Simulation summary

| Compound | Symmetry | Method | Result |
|---|---|---|---|
| YCoSn2 | Cmcm | r2SCAN meta-GGA | minimum cobalt–tin bond distance d_min 2.66 Å; minimum yttrium–cobalt bond distance d_min 2.97 Å |
| C12H12ClCuN5O6 | P-1 | r2SCAN+rVV10 | minimum oxygen–hydrogen bond distance d_min 0.97 Å; minimum carbon–hydrogen bond distance d_min 1.08 Å; shortest N–N distance 1.32 Å; minimum carbon–nitrogen bond distance d_min 1.33 Å; minimum oxygen–chlorine bond distance d_min 1.44 Å; minimum copper–nitrogen bond distance d_min 1.94 Å |
| LiTlCoF6 | P42nm | r2SCAN+U | minimum cobalt–fluorine bond distance d_min 2.03 Å; minimum lithium–fluorine bond distance d_min 2.03 Å; minimum thallium–fluorine bond distance d_min 2.16 Å |
| Mg3Rh3Bi | R-3m | r2SCAN meta-GGA | minimum magnesium–rhodium bond distance d_min 2.70 Å; minimum rhodium–bismuth bond distance d_min 2.72 Å |
| Hf4PtCu | Cmmm | r2SCAN meta-GGA | minimum hafnium–copper bond distance d_min 2.85 Å; minimum hafnium–platinum bond distance d_min 2.85 Å |
| Ba3PtAu | Cmmm | r2SCAN meta-GGA | minimum barium–platinum bond distance d_min 3.08 Å; minimum barium–gold bond distance d_min 3.24 Å |
| Ce4ZrO10 | R-3m | r2SCAN meta-GGA | minimum zirconium–oxygen bond distance d_min 2.14 Å; minimum cerium–oxygen bond distance d_min 2.32 Å |
| HfRhSi2 | Cmcm | r2SCAN meta-GGA | minimum rhodium–silicon bond distance d_min 2.32 Å; minimum hafnium–silicon bond distance d_min 2.77 Å |
| Pt5Cu2Au | Pbam | r2SCAN meta-GGA | minimum platinum–copper bond distance d_min 2.70 Å; shortest Pt–Pt distance 2.72 Å; minimum copper–gold bond distance d_min 2.74 Å |
| Mg2ZrCu | P4mm | r2SCAN meta-GGA | minimum magnesium–copper bond distance d_min 2.72 Å; minimum zirconium–copper bond distance d_min 2.80 Å; shortest Mg–Mg distance 3.11 Å |
| RbAgHfTeSeS | P21/m | r2SCAN+rVV10 | minimum hafnium–sulfur bond distance d_min 2.57 Å; minimum silver–selenium bond distance d_min 2.62 Å; minimum silver–tellurium bond distance d_min 2.83 Å; minimum rubidium–sulfur bond distance d_min 3.34 Å |
| LaCu6Si2 | P4/mmm | r2SCAN meta-GGA | minimum copper–silicon bond distance d_min 2.39 Å; shortest Cu–Cu distance 2.49 Å; minimum lanthanum–silicon bond distance d_min 3.18 Å |
| Rb3TiCl4F2 | I4/mmm | r2SCAN+U+rVV10 | minimum titanium–fluorine bond distance d_min 1.86 Å; minimum titanium–chlorine bond distance d_min 2.49 Å; minimum rubidium–fluorine bond distance d_min 2.61 Å; minimum rubidium–chlorine bond distance d_min 3.05 Å |
| MnCl2F | C2/m | r2SCAN+U | minimum manganese–fluorine bond distance d_min 1.93 Å; minimum manganese–chlorine bond distance d_min 2.28 Å |
| MgTiNiRh | F-43m | r2SCAN meta-GGA | minimum magnesium–nickel bond distance d_min 2.63 Å; minimum magnesium–rhodium bond distance d_min 2.63 Å; minimum titanium–nickel bond distance d_min 2.63 Å |
| Zr4Ag3Au | P4mm | r2SCAN meta-GGA | shortest Ag–Ag distance 2.88 Å; minimum zirconium–gold bond distance d_min 2.89 Å; minimum zirconium–silver bond distance d_min 2.92 Å |